DFT results

Si₃Ge₂Sn (P3m1), +2% strain along [1-100], no Poisson relaxation by GFN1-xTB (tight binding) → E_strained − E_unstrained 3.407 meV per atom, uniaxial tensile stress (negative in compression) 2.257 GPa
cubic double perovskite WCdSr₂O₆ by PBEsol → mean atomic volume 13.8 Å3/atom
Al₂In₂YN₅ (Cm), uniaxially strained by -2% along [010] by PBE → distance from aluminum to the furthest atom in its first coordination sphere 1.971 Å, mean transverse normal strain 0.561 %
HgCuAgI₄ (P222), ε_biax = +2.4% in the (100) plane by PBE+D3 (remark: without LO-TO splitting) → highest Γ-point phonon frequency 124 cm-1
wurtzite AlN, uniaxially strained by +3.6% along [11-20] by PET-OMat-S+D3(BJ) (machine-learned potential) → E_strained − E_unstrained 12.79 meV per atom, uniaxial tensile stress (negative in compression) 10.67 GPa
Si7C3 (Imm2), at 16 GPa by r2SCAN → D(E) averaged from about 0.2 eV below to about 0.2 eV above EF 0.253 states/eV per atom
CoCl₂, isolated sheet, uniaxially strained by +1.5% along a shortest lattice vector by PBEsol → average nearest-neighbor distance 2.374 Å, geometric thickness (center to center of the outermost atoms) 2.665 Å, shortest bond length from Co to its first coordination sphere 2.374 Å, distance from cobalt to the furthest atom in its first coordination sphere 2.390 Å, in-plane strain perpendicular to the loading direction -1.427 %
AlGaAsSb (P3m1), at a pressure of 0.5 GPa by PBEsol+D3(BJ) → mean atomic volume 24.8 Å3/atom
CoPd (P4/mmm) by AM05 → net magnetic moment μ 1.12 Bohr magnetons per atom; vs experimental value: CoPd (Fm-3m): saturation moment per atom 1.16 μB (extrapolated to 0 K and infinite field, magnetic induction)
ZrVW (Imma), -1% biaxial strain in the (001) plane by PBE → lattice constant a 5.249 Å, unit-cell parameter b 5.272 Å, lattice constant c 7.577 Å, density 10.33 g/cc, average nearest-neighbor distance 2.782 Å, shortest bond length from V to its first coordination sphere 2.636 Å
AlCr₂Ti₂N₃ (P6₃mc), ε_biax = -4.5% in the (0001) plane by MACE-MPA-0 (machine-learned potential) → E_strained − E_unstrained 48.41 meV per atom, direction-averaged in-plane stress σip (positive for tension) -17.64 GPa
MgW (Cmmm), +0.75% biaxial strain in the (001) plane by PBEsol → distance from magnesium to the furthest atom in its first coordination sphere 3.369 Å, εzz (z normal to the (001) plane) -0.339 %
cubic SnBaO₃ (Pm-3m), (110)-plane biaxial strain: +2.4%, cell clamped out of plane by rigid-ion Morse (force field) → E_strained − E_unstrained 17.45 meV per atom, direction-averaged in-plane stress σip (positive for tension) 7.822 GPa
anti-Ruddlesden-Popper Sr4P2O (I4/mmm), +4.5% biaxial strain in the (001) plane, other dimensions held by PBE → harmonic average of the effective mass of holes over crystal directions 0.484 m₀, direction-averaged in-plane stress σip (positive for tension) 4.431 GPa
Ti₂CN (R-3m), uniaxially strained by -0.8% along [0001] by PET-MAD-S 1.6 (machine-learned potential) → mean atomic volume 9.9 Å3/atom
CoIr₃ (Cmmm), ε_biax = +1.5% in the (001) plane by PBEsol → lattice constant a 5.387 Å, unit-cell parameter b 7.601 Å, lattice constant c 2.656 Å, density 19.41 g/cc, average nearest-neighbor distance 2.656 Å, shortest bond length from Co to its first coordination sphere 2.656 Å